Computed values

decomposition of adsorbed RuCl2(CO)3 to adsorbed RuCl(CO)3 and adsorbed Cl on aluminum-terminated RuAl(100) with 14.9 preadsorbed aluminum atoms per square nanometer, 1.07 nm² cell | r2SCAN+rVV10//rev-vdW-DF2 (remark: the same calculation in rev-vdW-DF2 missed its lab check on clean surfaces' barriers; it may split as it lands; the layer is metastable; a lower path, on which other bonds change too, may exist) | activation barrier from the adsorbed reactant 1.02 eV
reaction MoO2(acac)2* → MoO2(acac)* + acac* on Mo(321) precovered with 5.4 Al per nm², 1.67 nm² cell, acac: acetylacetonate | optB88-vdW//rev-vdW-DF2 (remark: the same calculation in rev-vdW-DF2 missed its lab check on clean surfaces' barriers; the barrier may be too high, as the path starts above the reactants' lowest state) | activation barrier from the adsorbed reactant 0.87 eV | energy of the transition state relative to the gas-phase reactant -5.28 eV
SiH3N(CH3)2* → N(CH3)2* + SiH3* on Br-precovered, Si-terminated Mo3Si(110) (7.4 Br/nm²), 1.35 nm² cell | r2SCAN+rVV10//rev-vdW-DF2 (remark: the same calculation in rev-vdW-DF2 missed its lab check on clean surfaces' barriers) | activation barrier from the adsorbed reactant 3.29 eV | energy of the transition state relative to the gas-phase reactant 2.85 eV
reaction SiH3CH3* → CH3* + SiH3* on Ni-terminated δ-Ni2Si(100) (axes b < a < c) precovered with 2.9 PF3 per nm², 1.05 nm² cell | optB88-vdW//rev-vdW-DF2 (remark: the same calculation in rev-vdW-DF2 missed its lab check on clean surfaces' barriers; it may split as it lands; the barrier may be too high, as the path starts above the reactants' lowest state; the layer rearranges into a higher form than its reference, and a lower one may exist) | activation barrier from the adsorbed reactant 1.28 eV
the reaction Al(C2H5)(Cp)* → Al(C2H5)* + (Cp)* on Al/Cu-terminated η2-CuAl(001) (axes b < c < a) | optB88-vdW//rev-vdW-DF2 (remark: the same calculation in rev-vdW-DF2 missed its lab check) | activation barrier from the adsorbed reactant 0.01 eV
Al(CH3)2Cl* → Al(CH3)Cl* + CH3* on acac-precovered (2.5 nm⁻²) Al/Sc-terminated Al3Sc(111), 2.03 nm² cell, acac: acetylacetonate | optB88-vdW//rev-vdW-DF2 (remark: the same calculation in rev-vdW-DF2 missed its lab check on clean surfaces' barriers; the barrier may be too high, as the path starts above the reactants' lowest state) | activation barrier from the adsorbed reactant 1.20 eV | energy of the transition state relative to the gas-phase reactant -0.28 eV
reaction SiH3N(CH3)2* → N(CH3)2* + SiH3* on Si-terminated tetragonal MoSi2(112) precovered with 3.6 (Cp) per nm², 1.65 nm² cell | rev-vdW-DF2 (remark: this method missed its lab check on clean surfaces' barriers; the layer rearranges into a higher form than its reference, and a lower one may exist; the search may have missed a lower arrangement of the layer) | activation barrier from the adsorbed reactant 1.45 eV | energy of the transition state relative to the gas-phase reactant 1.07 eV
I elimination from adsorbed SiI2CH3 to adsorbed SiICH3 on Si-terminated ZrSi2(021) (lattice axes c < a < b) | RPBE//rev-vdW-DF2 | activation barrier from the adsorbed reactant 0.35 eV
reaction N2H4* → 2 NH2* on Ir(211) precovered with 1.6 hfac per nm², 1.82 nm² cell, hfac: hexafluoroacetylacetonate | optB88-vdW//rev-vdW-DF2 (remark: the same calculation in rev-vdW-DF2 missed its lab check on clean surfaces' barriers) | activation barrier from the adsorbed reactant 0.24 eV | reverse activation barrier from the separately adsorbed products 2.19 eV
SiH2Cl2* dissociation into SiHCl2* and H* on the Si-terminated (112) surface of tetragonal WSi2 with 18.5 preadsorbed W atoms per nm², 1.24 nm² cell | rev-vdW-DF2 (remark: this method missed its lab check on clean surfaces' barriers; the surface itself rearranges; an adsorbed state may be short-lived; it may split as it lands; the layer is metastable; only an estimate, as no saddle converged; a reactant or product has no intact minimum; further bonds break past the saddle) | activation barrier from the adsorbed reactant 0.07 eV
the reaction ZrCp2* → Zr(cyclo[CCHCHCHCH])(Cp)* + H* on Al-terminated D023-ZrAl3(110) | optB88-vdW//rev-vdW-DF2 (remark: the same calculation in rev-vdW-DF2 missed its lab check) | activation barrier from the adsorbed reactant 0.93 eV
Rh(CH2CHCH2)3(a) → Rh(CH2CHCH2)2(a) + CH2CHCH2(a) on iodine-precovered rhodium (111) at 3.8 I nm⁻², 1.57 nm² cell | rev-vdW-DF2 (remark: this method missed its lab check on clean surfaces' barriers; only an estimate, as no saddle converged) | activation barrier from the adsorbed reactant 0.20 eV | reverse activation barrier from the separately adsorbed products 2.12 eV
surface step Ni(CO)* → Ni* + CO* on the Al/Ni-terminated (110) facet of NiAl at 4.3 Al(CH3)/nm² precoverage, 0.94 nm² cell | optB88-vdW//rev-vdW-DF2 (remark: the same calculation in rev-vdW-DF2 missed its lab check on clean surfaces' barriers; the barrier may be too high, as the path starts above the reactants' lowest state) | activation barrier from the adsorbed reactant 1.86 eV | reverse activation barrier from the separately adsorbed products 1.25 eV | energy of the transition state less that on the clean surface, both relative to the gas -0.52 eV
Si2Cl6* ⟶ SiCl2SiCl3* + Cl* on a 8.1 nm⁻² Cl-precovered, Si-terminated CoSi2(111) surface, 1.12 nm² cell | rev-vdW-DF2 (remark: this method missed its lab check on clean surfaces' barriers; the surface itself rearranges; the saddle has no imaginary mode on a rigid slab; the layer rearranges into a higher form than its reference, and a lower one may exist; the saddle is mainly another motion than the bond's breaking) | activation barrier from the adsorbed reactant 3.75 eV
elementary step NH3* ⟶ NH2* + H* on a Ru(10-15) surface precovered with 2,4-dimethylpentadienyl (C7H11) at 1.2 nm⁻², 1.69 nm² cell, dmpd: 2,4-dimethylpentadienyl | r2SCAN+rVV10//rev-vdW-DF2 (remark: the same calculation in rev-vdW-DF2 missed its lab check on clean surfaces' barriers) | activation barrier from the adsorbed reactant 0.91 eV | reverse activation barrier from the separately adsorbed products 1.47 eV
the reaction cyclo[CH2CHCHCHCHCH]* → C6H6* + H* on Pt(111) | r2SCAN+rVV10//rev-vdW-DF2 (remark: the same calculation in rev-vdW-DF2 missed its lab check) | activation barrier from the adsorbed reactant 0.65 eV